Computed values

| Formula | Case | Method | Remark | Result |
|---|---|---|---|---|
| single C atom inserted into amorphous TaN | in one cell, at the most stable site, with nearby atoms Ta 2.09, Ta 2.16, Ta 2.20, Ta 2.22, Ta 2.31, Ta 2.40 Å away | r²SCAN | a most stable site has a host atom moved to another place, and a lower one may have been missed; a learned potential made the glass | C vibrational frequency (frozen host, lowest of three modes) 507 cm^-1; intermediate of the three vibrational eigenfrequencies of the C atom in a static host 648 cm^-1; C vibrational frequency (frozen host, highest of three modes) 731 cm^-1 |
| subsurface interstitial C under the stepped Ru(10-15) surface | 1.0 C atoms/nm², most stable site up to 2.15 Å deep | rev-vdW-DF2 | - | C vibrational frequency (lowest of three modes, frozen lattice) 255 cm^-1; C vib. freq. (fixed host, 2nd highest of 3 modes) 478 cm^-1; C vibrational frequency (highest of three modes, frozen lattice) 804 cm^-1 |